Calculated properties

Task: estimate the CCSD(T)//ωB97X-D3(BJ) result for the gas-phase ligand exchange PtH(CH3)2Cp + SiH4 → PtH2(CH3)Cp + SiH3CH3 (remark: not checked against measurements).
Answer: ΔH of reaction at 298 K -57.4 kJ mol⁻¹

Task: estimate the PBEsol on r2SCAN geometries result for Y on Si's site in TiSi2 (Cmcm) (the lowest of the inequivalent sites, rich limits set by the pure elements or spontaneous vacancies, ignoring other compounds) (remark: not checked against measurements).
Answer: defect formation energy of dissolved Y, Ti-rich chemical potentials, bulk Y reference 1.25 eV and defect formation energy of dissolved Y, Si-rich chemical potentials, bulk Y reference 2.25 eV

Q: What does HSE06 on r2SCAN+rVV10 geometries give for In-substituted Pbca HfO2 (antipolar orthorhombic), In/(all cations) = 6.25%, compensating O vacancy site fraction = 1.56% (polar-phase (111) in-plane lattice, ε∥ = +2%, this phase in its lowest-energy epitaxial orientation, single quasirandom Hf30In2O63 supercell) (remark: not checked against measurements)?
A: The shift of the highest occupied level from its position in the polar Pca2_1 film, using anion alignment is -0.08 eV and the CBO with respect to the polar Pca21 film, aligned at the anions is 0.21 eV.

Task: estimate the r2SCAN on r2SCAN+rVV10 geometries result for a C atom (in C12H33HfN4, which has no bond to the surface; bonded to 2 H, N and C; C-N 1.50 Å, C-C 1.51 Å; one of 3 alike) of reacted Hf(NEtMe)4 (turned into C12H33HfN4 (with H from the slab, with no bond to the surface)) on H-covered Ru(0001) (θ = 1 ML, fcc sites) (0.63 nm⁻² coverage) (remark: other products may be lower).
Answer: atoms-in-molecules (AIM) charge on C in the ground state 0.33 e and difference between the highest and lowest initial-state C 1s shifts of like atoms 0.50 eV

Q: What does r2SCAN ΔSCF on r2SCAN+rVV10 geometries give for a surface Hf atom (bonded to 6 O and H; 1.7 Å below the adsorbate-free surface's top heavy atom; one of 2 alike) beside intact adsorbed SiH2(NMe2)2 on (-111)-oriented monoclinic HfO2 after surface hydroxylation (2.3 × 10¹⁴ terminal and 2.3 × 10¹⁴ bridging OH groups/cm²) (0.76 nm⁻² coverage) (remark: its lab check passed, but had no case like this; a bond of the surface opens; less sure for a transition metal in a compound)?
A: The Hf 4f7/2 binding energy shift relative to the substrate peak is -0.02 eV, the initial-state term of ΔEB(Hf 4f7/2) relative to the substrate line is -0.07 eV and the Hf 4f7/2 final-state shift vs. the substrate line is 0.05 eV.

Q: What does r2SCAN on HSE06 geometries give for Ca on Al's site next to Si on Al's site in α-Al2O3 (R-3c) (charge -1, spin 1/2, about C1 symmetry, nucleus: O with 3 Al at 1.79 to 1.93 Å, 2.29 Å from the atom with the most spin) (remark: this charge is never the stable one; in a test radical the isotropic part was over 25% off the all-electron value)?
A: The a_iso(¹⁷O) is -134 MHz and the anisotropic part b of the ¹⁷O hyperfine interaction (A∥ = a_iso + 2b) is -15.2 MHz.

Task: estimate the r²SCAN result for a Zn atom (bonded to 5 O; 3.96 Å from the defect) at an O vacancy (charge 0; the missing O was bonded to 1 Ga and 3 Zn; nearest metals Zn at 1.5 Å, Zn at 1.6 Å, Zn at 1.9 Å, Ga at 1.9 Å and Zn at 3.7 Å) in non-crystalline Ga-Zn oxide of metal composition Ga:Zn = 1:1 (remark: not checked against measurements; a learned potential made the glass; with the core hole its sign may differ).
Answer: initial-state Zn 1s binding energy relative to the average for zinc in the defect-free film -0.18 eV and defect-induced initial-state shift in the Zn 1s binding energy of the same atom 0.05 eV

Q: What does transition-state theory on RPBE with r2SCAN+rVV10's prefactor give for a single Al adatom on Au(111) under 1.5% of biaxial tension (remark: not checked against measurements; the adatom is metastable, as it's lower once it enters or rearranges the surface; the prefactor is assumed, and may be tenfold off; only a scale, as the barrier is under 3 kT)?
A: The kex per path, adatom ↔ surface atom (T = 25 °C) is 1.3e+12 s⁻¹, the kex per path, adatom ↔ surface atom (T = 100 °C) is 1.7e+12 s⁻¹, the kex per path, adatom ↔ surface atom (T = 250 °C) is 2.3e+12 s⁻¹ and the kex per path, adatom ↔ surface atom (T = 400 °C) is 2.8e+12 s⁻¹.

Q: What does PBEsol on HSE06 geometries give for Y on Ge's site in rutile GeO2 (P42/mnm) (charge 0, spin 1/2, about Cs symmetry, nucleus: Ge with 6 O at 1.83 to 1.96 Å, 1.96 Å from the atom with the most spin) (remark: the isotropic part lacks core polarization)?
A: The ⁷³Ge isotropic HF parameter a is 5.48 MHz and the ⁷³Ge axial hyperfine parameter b (defined by A∥ = a + 2b) is 0.09 MHz.

Task: estimate the LAK on r2SCAN geometries result for a Zn atom (with a share of the trapped electrons; neighbours O at 1.98, 2.03 and 2.04 Å; nearest metal Zn at 2.35 Å; 2.24 Å from the defect) at interstitial H (charge -1; as a hydroxyl; nearest metals Zn at 2.2 Å, In at 2.5 Å, Zn at 2.5 Å, Zn at 2.6 Å and Zn at 2.7 Å) in non-crystalline In-Zn oxide of metal composition In:Zn = 1:2 (remark: such values missed their lab check; a learned potential made the glass; it may ionize in a larger cell; metals trap two of the electrons, and in HSE06 such forms are almost never as stable as charge +1; includes a lasting rearrangement of the glass).
Answer: nuclear quadrupole coupling constant C_Q of ⁶⁷Zn -13.0 MHz and ηQ 0.82

Task: estimate the GGA-PBEsol result for a single Ti atom adsorbed on the Ir(111) surface at a biaxial tensile strain of 3% (remark: not checked against measurements).
Answer: lowest hopping diffusion barrier 0.454 eV

Task: estimate the HSE result for substitutional Mn on the Zn site (Mn_Zn) in wurtzite zinc oxide (charge 0, spin 5/2, about C3v symmetry, nucleus: Zn with 4 O at 1.97 to 1.98 Å, 3.22 Å from the atom with the most spin, mean of 3 alike).
Answer: CQ(⁶⁷Zn) 2.10 MHz, quadrupolar asymmetry parameter ηQ 0.61, net spin within the atom's Voronoi cell 0.003 electrons and d-projected spin magnetization within the atom's PAW sphere 0.001 electrons

Task: estimate the DD-PBE0 on r2SCAN geometries result for amorphous MgSiO3 with one added Ir atom (EF at midgap) (remark: not checked against measurements; a learned potential made the glass).
Answer: thermodynamically stable charge state 1 e

Task: estimate the ωB97M-V//r2SCAN+rVV10 result for the reaction O-VO(OiPr)2* → O-VO(OH)(OiPr)* + MeCH=CH2 (alkene elimination; following O-H* + VO(OiPr)3 → O-VO(OiPr)2* + iPrOH; the grafted V is bonded to one O of the surface) on α-cristobalite SiO2(101) with single silanols (one OH per surface Si) at 4.9 per nm² (1.63 nm² surface cell) (remark: not checked against measurements).
Answer: forward activation energy 1.89 eV and reverse barrier from the adsorbed products 1.13 eV

Task: estimate the rev-vdW-DF2//r2SCAN+rVV10 result for the reaction Zn(CH3)* + F* + Al(CH3)3(g) → Zn(CH3)2* + AlF(CH3)2(g) at a top Zn atom (originally bonded to 5 F) on (101) facet of ZnF2 (1.32 nm² surface cell) (remark: not checked against measurements; a state may be metastable).
Answer: reaction energy of the ligand's uptake -0.13 eV

Q: What does HSE06//r2SCAN+rVV10 give for the reaction N(surface) + 3/2 F2(g) → 3 F(surface) + 1/2 N2(g) on (10-10) surface of GaN, capped with one F per top-layer Ga and one H per top-layer N, after removal of 3.0 N per nm² with 3 F put in place of each (0.99 nm² surface cell) (remark: not checked against measurements; a rebuilt layer, which a real surface needn't reach)?
A: The mean reaction energy between zero coverage and this coverage is -8.71 eV.

Q: What does HISS give for an O vacancy near the interface of amorphous La2O3 on amorphous SiO2 (4.9 Å into the amorphous La2O3 from interface 1, at a site bonded to 4 La, Fermi level at the VBM of amorphous La2O3, against O2 molecules) (remark: one site in one model; includes a wider rearrangement of the stack; not converged with the cell's size; not checked against measurements)?
A: The E_form(q = +1) is 1.26 eV, the E_form(q = 0) is 5.70 eV and the E_form(q = -2) is 15.58 eV.

Q: What does r2SCAN-D4/SMD//B3LYP-D4 give for the aqueous SiH(SiH3)F-SiH3 + H2O reaction assisted by H3PO4 (Si–Si cleavage in a cluster model of silicon) (explicit solvation by 3 further H2O, 1 mol dm⁻³ etchant, by an associative mechanism) (remark: this method missed its lab check; in ωB97M-V/SMD it lies below a neighboring minimum, so is no barrier from that side)?
A: The G(TS3, 3 H transfers) − ΣG(isolated reactants) at 25 °C is 82.9 kJ mol⁻¹.

Q: What does PBEsol on r2SCAN+rVV10 geometries give for an unsupported 6-cation-layer (111) slab cleaved from ferroelectric o-Hf0.5Zr0.5O2 (Pca21) (polar axis c, Hf and Zr in alternate planes, with 1 × (OH⁻ added on the positive face and H⁺ added on the negative face), doped with 1 Ge for Hf per 45 Å² cell, dopants in the middle layers) (remark: not checked against measurements)?
A: The dopant solution energy (source: rutile GeO2, sink: monoclinic HfO2) is 1.021 eV per Ge.

Task: estimate the r2SCAN-D4/SMD//B3LYP-D4 result for aqueous Si-N scission with the H3PO4/H3O⁺ pair as the etchant (Si(CH3)(NH2)2-NHSiH3 cluster for SiCN) (microsolvated by 3 additional H2O, c(preassociated etchant) = 1 mol/L, associative path) (remark: this method missed its lab check).
Answer: free energy of the pre-reaction complex with respect to the isolated reactants at 25 °C -43.8 kJ mol⁻¹, activation free energy from the separated reactants to the first transition state (Si–O bond formation) at 25 °C -23.3 kJ mol⁻¹, free-energy difference at 25 °C (first intermediate, an adduct, minus separated reactants) -92.9 kJ mol⁻¹, free energy of the hydrogen-transfer transition state TS2 with respect to the isolated reactants at 25 °C -58.9 kJ mol⁻¹, Gibbs free energy change from the separated reactants to the second intermediate, an adduct, at 25 °C -66.4 kJ mol⁻¹ and ΔG(TS3, Si–N cleavage) vs. separated reactants at 25 °C -49.7 kJ mol⁻¹

Task: estimate the r²SCAN result for one impact of a neutral 25 eV Ar atom on initially clean buckled-dimer Si(100)-p(2×2) with 8.5 F atoms added per nm² (0° incidence (along the normal), aimed 0.1 Å from the top Si atom, passing an F 1.4 Å above the top at 0.78 Å and an Si at the top at 0.10 Å, slab temperature 0 K, at the time the force on the projectile peaks) (remark: not checked against measurements; one trajectory, not a mean).
Answer: potential energy relative to the slab at rest and the projectile at infinity 7.52 eV

Task: estimate the LAK on r2SCAN geometries result for an H atom (neighbours Ga at 1.70 Å (which has 4 O), In at 1.86 Å (5 O); nearest O at 2.41 and 2.48 Å; H at 1.90 Å) at an O vacancy holding two H (charge 0; as two H on metals; the missing O was bonded to 2 In, 1 Ga and 1 Zn; nearest metals Zn at 2.1 Å, In at 2.2 Å, Ga at 2.3 Å, In at 2.4 Å and In at 3.3 Å) in In-Ga-Zn oxide (amorphous, 1:2:1 metal atomic ratio) (remark: such values missed their lab check, which had only other elements; a learned potential made the glass).
Answer: C_Q(²H) 0.061 MHz and ηQ 0.53

Q: What does rev-vdW-DF2 give for CH3C(O)CHCCH2 adsorbate on the Si-terminated (011) surface of PtSi (axis setting b < a < c) precovered with 15.8 Si atoms per nm² (surface cell area 1.58 nm²) (remark: the surface itself rearranges; the search may have missed a lower arrangement of the layer)?
A: The shortest C-Si distance (adsorbate C, surface Si) is 1.90 angstrom, the shortest O-Si distance (adsorbate O, surface Si) is 1.71 angstrom, the longest C-C bond length in the adsorbate is 1.56 angstrom and the r(C–O) within the adsorbate is 1.38 angstrom.

Q: What does PBEsol ΔSCF on r2SCAN geometries give for substitutional Ca on the Al site next to substitutional O on the N site (Ca_Al–O_N) in wurtzite aluminum nitride (P6_3mc) (charge 0, atom: Al with 3 N at 1.85 to 1.89 Å and 1 O at 1.88 Å, 1.9 Å from the defect) (remark: such values missed their lab check, which had only other elements)?
A: The Al 2p core-level shift relative to the perfect crystal is 0.61 eV.